When a single scandium impurity atom in CrB-type niobium monoboride is calculated with r2SCAN, the enthalpy of solution of Sc substituting for Nb is -0.45 eV, the ΔH$_{sol}$(Sc on Nb site) at saturation is 0.17 eV, the misfit volume of substitutional scandium on the niobium sublattice is 1.9 Å^3 and the binding energy E$_{bind}$ of the Sc–vacancy pair (Sc on the Nb sublattice) is -0.15 eV.